Relaxed structures from a DFT study of Hf(NMe2)4 adsorbed on β-Si3N4(0001) with 6.0 Si-H and 6.0 NH per nm²

They can include metastable forms and reference structures, such as a clean host or a free molecule. Learned potentials proposed many of the starting structures, and made any amorphous part.

A slab (C8H60HfN64Si45), relaxed in r2SCAN+rVV10 with the first 60 atoms held:
178
Lattice="13.1581 0 0 -6.5791 11.3953 0 0 0 32" pbc="T T F"
H 10.907 0.976 5
H 6.859 1.361 5
H 1.971 1.461 5
H 4.328 4.775 5
H 0.28 5.159 5
H 8.55 5.26 5
H -2.251 8.573 5
H 6.859 8.957 5
H 1.971 9.058 5
H 4.546 1.866 5.36
H -0.657 2.727 5.36
H 9.268 3.005 5.359
H -2.033 5.664 5.36
H 5.922 6.525 5.36
H 2.689 6.803 5.359
H 4.546 9.463 5.36
H -0.657 10.323 5.36
H -3.89 10.602 5.359
N 8.772 0 6.197
Si 10.487 0.212 6.197
Si 7.731 1.379 6.197
Si 1.52 2.207 6.197
N -0.203 2.392 6.197
N 4.609 2.426 6.197
N 8.752 2.779 6.197
N 2.193 3.798 6.197
Si 3.908 4.011 6.197
Si 1.152 5.177 6.197
Si 8.099 6.006 6.197
N -1.97 6.225 6.197
N 6.376 6.191 6.197
N 2.173 6.577 6.197
N -4.386 7.597 6.197
Si -2.672 7.809 6.197
Si 7.731 8.975 6.197
Si 1.52 9.804 6.197
N -0.203 9.989 6.197
N 4.609 10.023 6.197
N -4.406 10.375 6.197
N 4.386 0 7.649
N 10.985 1.02 7.649
N 1.97 1.372 7.649
N 6.782 1.406 7.649
Si 5.059 1.591 7.649
Si -1.152 2.42 7.649
Si 9.251 3.586 7.649
N -2.193 3.799 7.649
N 4.406 4.818 7.649
N 0.203 5.205 7.649
N 8.549 5.171 7.649
Si -1.52 5.389 7.649
Si 5.427 6.218 7.649
Si 2.672 7.384 7.649
N 4.386 7.597 7.649
N -2.173 8.617 7.649
N 1.97 8.969 7.649
N 6.782 9.003 7.649
Si 5.059 9.188 7.649
Si -1.152 10.017 7.649
Si -3.908 11.183 7.649
N 8.771 0 9.11
Si 10.488 0.201 9.093
Si 7.74 1.386 9.093
Si 1.507 2.211 9.095
N -0.22 2.392 9.102
N 4.616 2.412 9.102
N 8.76 2.792 9.104
N 2.193 3.798 9.121
Si 3.91 3.998 9.094
Si 1.161 5.186 9.095
Si 8.087 6.01 9.095
N -1.961 6.211 9.105
N 6.359 6.189 9.104
N 2.182 6.591 9.102
N -4.386 7.597 9.113
Si -2.669 7.797 9.095
Si 7.74 8.984 9.095
Si 1.508 9.808 9.093
N -0.219 9.99 9.104
N 4.617 10.01 9.104
N -4.399 10.39 9.105
N 10.963 1.02 10.532
N 1.981 1.395 10.535
N 6.792 1.39 10.532
N 4.38 4.818 10.533
N 0.217 5.183 10.535
N 8.556 5.188 10.536
N -2.193 8.616 10.536
N 1.98 8.987 10.532
N 6.793 8.987 10.536
Si 5.076 1.59 10.567
Si -1.163 2.405 10.568
Si 9.242 3.602 10.569
Si -1.499 5.387 10.569
Si 5.415 6.202 10.569
Si 2.665 7.401 10.568
Si 5.078 9.188 10.569
Si -1.161 10.001 10.569
Si -3.916 11.202 10.569
N 4.386 -0.001 10.684
N -2.194 3.799 10.683
N 4.388 7.598 10.682
N -0.149 2.368 11.947
N 4.598 2.488 11.946
N 2.128 6.539 11.947
Si 10.475 0.253 12.005
Si 7.702 1.348 12.005
Si 1.548 2.192 12.013
N 8.699 2.743 11.955
Si 3.9 4.048 12.009
Si 1.123 5.159 12.014
Si 8.137 5.996 12.009
N 6.431 6.164 11.955
N -1.978 6.286 11.954
Si -2.683 7.848 12.009
Si 7.702 8.947 12.009
Si 1.561 9.794 12.005
N -0.146 9.961 11.954
N 4.604 10.087 11.954
N -4.456 10.339 11.955
N 8.772 0 12.156
N 2.191 3.797 12.23
N -4.387 7.597 12.163
H 4.451 1.93 12.778
H -0.555 2.754 12.79
H 9.223 2.962 12.792
H -2.066 5.714 12.785
H 5.98 6.527 12.786
H 2.659 6.702 12.793
H 4.535 9.524 12.793
H -0.598 10.299 12.794
H -3.922 10.552 12.788
H 2.001 1.367 13.147
H 4.389 4.854 13.14
H 0.178 5.185 13.141
H 10.944 1.04 13.167
H 6.785 1.36 13.166
H 8.586 5.195 13.172
H -2.213 8.637 13.172
H 2.009 8.994 13.166
H 6.784 8.96 13.172
H 4.821 0.828 14.406
H -1.727 3.004 14.42
H 5.767 3.244 14.538
H 3.435 7.598 14.52
H -0.162 0.985 14.734
H -1.063 4.612 14.747
H 0.952 7.29 14.707
H 4.486 6.201 14.795
H 3.125 0.602 14.862
C 4.039 1.139 15.12
N 3.828 2.568 15.108
N 0.293 3.037 15.068
C -1.048 3.572 15.08
N 2.436 5.814 15.073
C 3.578 6.697 15.143
C 5.069 3.275 15.387
Hf 2.195 3.781 15.357
C 0.282 1.645 15.493
H 0.377 5.859 15.549
C 1.233 6.536 15.458
H 4.877 4.331 15.61
H 1.302 1.282 15.672
H 4.374 0.787 16.108
H -1.5 3.529 16.084
H 3.76 7.06 16.168
H 5.585 2.856 16.264
H -0.268 1.512 16.436
H 1.349 7.045 16.427
N 2.165 3.656 17.399
H 0.291 4.621 17.483
H 3.958 2.623 17.743
C 1.056 4.21 18.147
C 3.144 3.089 18.296
H 0.569 3.444 18.771
H 1.374 5.019 18.823
H 2.694 2.318 18.943
H 3.58 3.848 18.966

A slab (C8H60HfN64Si45), relaxed in r2SCAN+rVV10 with the first 60 atoms held:
178
Lattice="13.1581 0 0 -6.5791 11.3953 0 0 0 32" pbc="T T F"
H 10.907 0.976 5
H 6.859 1.361 5
H 1.971 1.461 5
H 4.328 4.775 5
H 0.28 5.159 5
H 8.55 5.26 5
H -2.251 8.573 5
H 6.859 8.957 5
H 1.971 9.058 5
H 4.546 1.866 5.36
H -0.657 2.727 5.36
H 9.268 3.005 5.359
H -2.033 5.664 5.36
H 5.922 6.525 5.36
H 2.689 6.803 5.359
H 4.546 9.463 5.36
H -0.657 10.323 5.36
H -3.89 10.602 5.359
N 8.772 0 6.197
Si 10.487 0.212 6.197
Si 7.731 1.379 6.197
Si 1.52 2.207 6.197
N -0.203 2.392 6.197
N 4.609 2.426 6.197
N 8.752 2.779 6.197
N 2.193 3.798 6.197
Si 3.908 4.011 6.197
Si 1.152 5.177 6.197
Si 8.099 6.006 6.197
N -1.97 6.225 6.197
N 6.376 6.191 6.197
N 2.173 6.577 6.197
N -4.386 7.597 6.197
Si -2.672 7.809 6.197
Si 7.731 8.975 6.197
Si 1.52 9.804 6.197
N -0.203 9.989 6.197
N 4.609 10.023 6.197
N -4.406 10.375 6.197
N 4.386 0 7.649
N 10.985 1.02 7.649
N 1.97 1.372 7.649
N 6.782 1.406 7.649
Si 5.059 1.591 7.649
Si -1.152 2.42 7.649
Si 9.251 3.586 7.649
N -2.193 3.799 7.649
N 4.406 4.818 7.649
N 0.203 5.205 7.649
N 8.549 5.171 7.649
Si -1.52 5.389 7.649
Si 5.427 6.218 7.649
Si 2.672 7.384 7.649
N 4.386 7.597 7.649
N -2.173 8.617 7.649
N 1.97 8.969 7.649
N 6.782 9.003 7.649
Si 5.059 9.188 7.649
Si -1.152 10.017 7.649
Si -3.908 11.183 7.649
N 8.772 0 9.111
Si 10.488 0.202 9.094
Si 7.74 1.385 9.093
Si 1.509 2.21 9.095
N -0.218 2.391 9.104
N 4.616 2.412 9.104
N 8.76 2.791 9.103
N 2.193 3.797 9.11
Si 3.909 3.999 9.094
Si 1.162 5.183 9.092
Si 8.088 6.01 9.095
N -1.964 6.213 9.101
N 6.36 6.191 9.104
N 2.181 6.59 9.104
N -4.387 7.597 9.112
Si -2.671 7.799 9.093
Si 7.738 8.983 9.094
Si 1.51 9.808 9.095
N -0.218 9.989 9.106
N 4.616 10.01 9.104
N -4.399 10.388 9.103
N 10.962 1.022 10.534
N 1.981 1.388 10.534
N 6.792 1.384 10.531
N 4.382 4.821 10.533
N 0.213 5.182 10.528
N 8.562 5.189 10.534
N -2.2 8.62 10.532
N 1.986 8.989 10.534
N 6.79 8.983 10.532
Si 5.076 1.589 10.569
Si -1.161 2.405 10.568
Si 9.245 3.602 10.567
Si -1.501 5.389 10.563
Si 5.417 6.203 10.569
Si 2.659 7.399 10.572
Si 5.073 9.187 10.569
Si -1.161 10 10.572
Si -3.916 11.196 10.569
N -2.191 3.8 10.681
N 4.383 7.596 10.688
N -2.194 11.394 10.683
N 8.703 2.742 11.949
N -1.97 6.293 11.946
Si 10.471 0.255 12.008
Si 7.698 1.353 12.006
Si 1.562 2.193 12.008
N -0.144 2.362 11.953
N 4.608 2.492 11.952
Si 3.898 4.05 12.007
Si 1.118 5.137 12.002
Si 8.139 5.993 12.009
N 6.434 6.16 11.953
N 2.106 6.54 11.957
Si -2.685 7.851 12.004
Si 7.698 8.943 12.005
Si 1.559 9.793 12.009
N -0.147 9.943 11.959
N 4.602 10.09 11.953
N -4.461 10.336 11.955
N 8.766 0.001 12.161
N 2.195 3.795 12.156
N 8.771 7.595 12.162
H 4.57 1.941 12.8
H -0.598 2.693 12.794
H 9.199 2.984 12.796
H -2.022 5.733 12.787
H 5.978 6.484 12.797
H 2.621 6.764 12.799
H 4.545 9.532 12.795
H -0.617 10.171 12.826
H -3.932 10.555 12.79
H 10.941 1.041 13.171
H 2.005 1.393 13.171
H 6.78 1.39 13.16
H 4.365 4.838 13.17
H 0.191 5.126 13.155
H 8.586 5.194 13.173
H -2.217 8.638 13.17
H 6.774 8.95 13.161
H 2.013 8.995 13.171
H 4.536 0.096 13.757
H -0.198 7.331 14.019
H 0.423 11.094 14.735
C 4.266 0.157 14.828
H -2.215 5.87 14.772
H -3.956 8.668 14.86
H -3.36 11.246 14.919
H 4.316 1.223 15.107
C -0.018 7.456 15.096
H 0.483 8.42 15.23
H 0.689 6.67 15.406
H -5.362 9.571 15.449
H 7.894 7.812 15.669
C -4.677 8.743 15.687
N -1.468 10.736 15.661
C -0.096 11.203 15.699
C -1.893 6.119 15.797
N -1.24 7.403 15.875
H 6.541 0.873 15.972
H -1.229 5.306 16.129
H -2.787 6.101 16.426
H 0.478 10.643 16.445
Hf -1.985 9.078 16.752
N -3.996 8.938 16.951
H -5.624 9.823 17.967
C -4.905 8.998 18.071
H 7.669 8.071 18.168
N -1.105 9.241 18.572
H 0.001 7.474 18.714
H -2.06 11.113 18.718
H -4.352 9.144 19.001
C -0.179 8.389 19.28
C -1.369 10.476 19.284
H 0.79 8.886 19.442
H -0.45 11.06 19.45
H -0.563 8.107 20.271
H -1.825 10.292 20.268

A slab (C8H60HfN64Si45), relaxed in r2SCAN+rVV10 with the first 60 atoms held:
178
Lattice="13.1581 0 0 -6.5791 11.3953 0 0 0 32" pbc="T T F"
H 10.907 0.976 5
H 6.859 1.361 5
H 1.971 1.461 5
H 4.328 4.775 5
H 0.28 5.159 5
H 8.55 5.26 5
H -2.251 8.573 5
H 6.859 8.957 5
H 1.971 9.058 5
H 4.546 1.866 5.36
H -0.657 2.727 5.36
H 9.268 3.005 5.359
H -2.033 5.664 5.36
H 5.922 6.525 5.36
H 2.689 6.803 5.359
H 4.546 9.463 5.36
H -0.657 10.323 5.36
H -3.89 10.602 5.359
N 8.772 0 6.197
Si 10.487 0.212 6.197
Si 7.731 1.379 6.197
Si 1.52 2.207 6.197
N -0.203 2.392 6.197
N 4.609 2.426 6.197
N 8.752 2.779 6.197
N 2.193 3.798 6.197
Si 3.908 4.011 6.197
Si 1.152 5.177 6.197
Si 8.099 6.006 6.197
N -1.97 6.225 6.197
N 6.376 6.191 6.197
N 2.173 6.577 6.197
N -4.386 7.597 6.197
Si -2.672 7.809 6.197
Si 7.731 8.975 6.197
Si 1.52 9.804 6.197
N -0.203 9.989 6.197
N 4.609 10.023 6.197
N -4.406 10.375 6.197
N 4.386 0 7.649
N 10.985 1.02 7.649
N 1.97 1.372 7.649
N 6.782 1.406 7.649
Si 5.059 1.591 7.649
Si -1.152 2.42 7.649
Si 9.251 3.586 7.649
N -2.193 3.799 7.649
N 4.406 4.818 7.649
N 0.203 5.205 7.649
N 8.549 5.171 7.649
Si -1.52 5.389 7.649
Si 5.427 6.218 7.649
Si 2.672 7.384 7.649
N 4.386 7.597 7.649
N -2.173 8.617 7.649
N 1.97 8.969 7.649
N 6.782 9.003 7.649
Si 5.059 9.188 7.649
Si -1.152 10.017 7.649
Si -3.908 11.183 7.649
N 8.771 0.001 9.111
Si 10.488 0.201 9.093
Si 7.738 1.386 9.094
Si 1.509 2.212 9.095
N -0.218 2.394 9.102
N 4.616 2.412 9.105
N 8.76 2.792 9.103
N 2.194 3.798 9.112
Si 3.911 3.998 9.095
Si 1.162 5.184 9.092
Si 8.088 6.01 9.094
N -1.964 6.213 9.103
N 6.361 6.191 9.104
N 2.183 6.589 9.103
N -4.386 7.597 9.111
Si -2.67 7.799 9.094
Si 7.739 8.983 9.093
Si 1.509 9.809 9.094
N -0.219 9.99 9.104
N 4.616 10.01 9.104
N -4.399 10.389 9.106
N 10.966 1.022 10.53
N 1.977 1.391 10.536
N 6.79 1.389 10.533
N 4.387 4.819 10.533
N 0.212 5.188 10.528
N 8.561 5.189 10.534
N -2.198 8.62 10.534
N 1.986 8.987 10.531
N 6.791 8.98 10.531
Si 5.074 1.591 10.574
Si -1.161 2.407 10.566
Si 9.243 3.602 10.568
Si -1.503 5.391 10.567
Si 5.419 6.204 10.569
Si 2.664 7.399 10.569
Si 5.077 9.188 10.57
Si -1.162 10.003 10.569
Si -3.92 11.199 10.573
N 4.383 0 10.687
N -2.193 3.8 10.683
N 4.386 7.597 10.688
N -0.142 9.951 11.95
Si 10.475 0.257 12.003
Si 7.703 1.346 12.004
Si 1.559 2.201 12.009
N -0.147 2.373 11.952
N 4.596 2.489 11.959
N 8.7 2.741 11.951
Si 3.896 4.052 12.006
Si 1.119 5.146 12.001
Si 8.142 5.995 12.008
N 6.436 6.16 11.954
N -1.974 6.292 11.952
N 2.116 6.541 11.954
Si -2.682 7.853 12.008
Si 7.699 8.941 12.005
Si 1.563 9.791 12.005
N 4.613 10.094 11.956
N -4.474 10.344 11.96
N 2.192 3.802 12.16
N -4.385 7.597 12.16
N 2.195 11.392 12.151
H 4.446 1.927 12.79
H -0.593 2.754 12.777
H 9.212 2.968 12.793
H -2.026 5.735 12.795
H 5.982 6.491 12.795
H 2.643 6.754 12.791
H 4.548 9.536 12.797
H -0.6 10.244 12.803
H -3.993 10.603 12.813
H 0.184 5.151 13.148
H 10.931 1.057 13.16
H 2.01 1.399 13.17
H 6.795 1.358 13.166
H 4.37 4.847 13.162
H 8.59 5.194 13.171
H -2.212 8.638 13.172
H 6.775 8.939 13.161
H 2.01 8.993 13.169
H 4.774 0.187 13.673
H 6.503 11.175 14.031
C 4.505 0.088 14.737
H -0.268 1.413 14.653
H 5.655 2.665 14.663
H 1.737 5.415 14.848
H -2.896 10.765 14.795
C -0.128 0.372 14.956
H -1.203 11.035 15.243
N 4.121 1.341 15.343
H 3.267 4.677 15.333
H 12.124 0.062 15.502
H -0.411 4.247 15.495
H -5.255 9.547 15.466
C 5.231 2.245 15.585
C 2.239 4.86 15.654
N 1.062 0.232 15.765
N 1.564 3.617 15.946
H 6.047 1.743 16.127
Hf 2.333 1.752 16.229
H 4.902 3.087 16.205
C 0.18 3.825 16.322
C -5.357 10.285 16.278
H 2.265 5.523 16.533
H -0.294 2.879 16.613
H 6.942 9.974 16.892
H -4.464 10.212 16.906
H 0.085 4.514 17.175
H 4.211 0.093 17.937
N 2.79 1.615 18.212
C 3.732 0.655 18.744
H 1.487 3.133 18.851
H 4.53 1.147 19.321
C 2.19 2.406 19.265
H -3.331 11.326 19.417
H 2.948 2.965 19.835
H 1.641 1.78 19.985
